Computed values

triclinic ZnSnSiO5 (P1, no. 1) was studied in r2SCAN+rVV10, where its net magnetization equals 0.00 Bohr magnetons per atom.
Sc6Os7Al16 (Fm-3m) was studied in r2SCAN meta-GGA, where its net magnetization equals 0.00 Bohr magnetons per atom.
Within r2SCAN meta-GGA, hexagonal TaFe3Ru4 (P-6m2, no. 187) is found to have a net magnetization of 0.00 Bohr magnetons per atom.
Within r2SCAN meta-GGA, trigonal WCu3 (P-3m1, no. 164) is found to have a net magnetization of 0.00 Bohr magnetons per atom.
Within r2SCAN meta-GGA, cubic Ca2SiO4 (dicalcium silicate) (Fd-3m, no. 227) is found to have a net magnetization of 0.00 Bohr magnetons per atom.
Within r2SCAN meta-GGA, orthorhombic LaYIrO5 (Pnma, no. 62) (remark: the magnetic order is undecided) is found to have a net magnetization of 0.00 Bohr magnetons per atom.
Within rev-vdW-DF2, monoclinic BiCd2Cl7 (P2_1, no. 4) is found to have a net magnetization of 0.00 Bohr magnetons per atom.
Within HSE06+D3, monoclinic ZnSn2Sb2 (C2, no. 5) is found to have a net magnetization of 0.00 Bohr magnetons per atom.
triclinic AuGe2BO6 (P1, no. 1) was studied in r2SCAN meta-GGA, where its net magnetization equals 0.00 Bohr magnetons per atom.
Within r2SCAN+U, orthorhombic Nd2Cu2O5 (Pbam, no. 55) (remark: 4f moments left out) is found to have a net magnetization of 0.00 Bohr magnetons per atom.
Within r2SCAN meta-GGA, monoclinic VPd3S (Cc, no. 9) is found to have a net magnetization of 0.00 Bohr magnetons per atom.
monoclinic Sc4N (P2/m, no. 10) was studied in r2SCAN meta-GGA, where its net magnetization equals 0.00 Bohr magnetons per atom.